compound & case & method & remark & result \\
\hline
Cl_i in amorphous In$_2$O$_3$ & charge -1, as a chloride ion, with Cl bonded to In at 2.52 Å, In at 2.68 Å, In at 2.81 Å & r²SCAN & a learned potential made the glass & wavenumber of the highest harmonic normal mode of the defect in a frozen host 260 cm^-1; net atomic charge of that Cl from Bader analysis -0.66 e \\
interstitial F in non-crystalline In-Zn oxide of metal ratio In:Zn = 1:2 & charge -1, as a fluoride ion, with F bonded to Zn at 1.98 Å, Zn at 2.03 Å, In at 2.22 Å & r²SCAN & a learned potential made the glass & wavenumber of the highest harmonic normal mode of the defect in a frozen host 433 cm^-1; net atomic charge of that F from Bader analysis -0.79 e \\
interstitial Cl in amorphous In-Ga-Zn oxide (In:Ga:Zn = 3:2:1) & charge -1, as a chloride ion, with Cl bonded to In at 2.66 Å, In at 2.75 Å & r²SCAN & a learned potential made the glass & wavenumber of the highest harmonic normal mode of the defect in a frozen host 218 cm^-1; net atomic charge of that Cl from Bader analysis -0.70 e \\
F interstitial in 3:1:1 (In:Ga:Zn) amorphous In-Ga-Zn oxide & total charge -1, fluoride configuration, first shell of F: 3 In at 2.16, 2.25 and 2.49 Å & r²SCAN & a learned potential made the glass & wavenumber of the highest harmonic normal mode of the defect in a frozen host 422 cm^-1; net atomic charge of that F from Bader analysis -0.81 e \\
interstitial O in amorphous InGaZnO4 of low density (5.53 g/cm³) & charge -2, as an oxide ion, with O bonded to Zn at 1.85 Å, Zn at 1.89 Å, In at 2.07 Å & r²SCAN & a learned potential made the glass & wavenumber of the highest harmonic normal mode of the defect in a frozen host 675 cm^-1; net atomic charge of that O from Bader analysis -1.26 e \\
F interstitial in 2:1:1 (In:Ga:Zn) amorphous In-Ga-Zn oxide & total charge -1, fluoride configuration, first shell of F: 3 In at 2.26, 2.44 and 2.47 Å & r²SCAN & a learned potential made the glass & wavenumber of the highest harmonic normal mode of the defect in a frozen host 288 cm^-1; net atomic charge of that F from Bader analysis -0.82 e \\
N_O defect in a-In-Ga-Zn-O with a cation ratio of In:Ga:Zn = 3:1:2 & charge state -1, nitride ion, bond lengths N–Ga 1.91 Å and N–In 2.04, 2.14 and 2.18 Å & r²SCAN & a learned potential made the glass & wavenumber of the highest harmonic normal mode of the defect in a frozen host 720 cm^-1; net atomic charge of that N from Bader analysis -1.52 e \\
F_O defect in a-In-Ga-Zn-O with a cation ratio of In:Ga:Zn = 1:1:2 & charge state +1, fluoride ion, bond lengths F–Zn 2.12 Å, F–In 2.21 and 2.29 Å & r²SCAN & a learned potential made the glass & wavenumber of the highest harmonic normal mode of the defect in a frozen host 321 cm^-1; net atomic charge of that F from Bader analysis -0.80 e \\